Simulation summary

orthorhombic Cu2GeSe3 (Imm2, no. 44), titanium incorporated on the copper sublattice, 1 in 10
functional: r²SCAN
lattice parameter a: 4.093 Å
unit-cell parameter b: 11.75 Å
c-axis length: 5.503 Å
average distance from the dopant site to its 4 nearest neighbors: 2.507 Å
ΔV/V (per-atom volumes): 2.286 %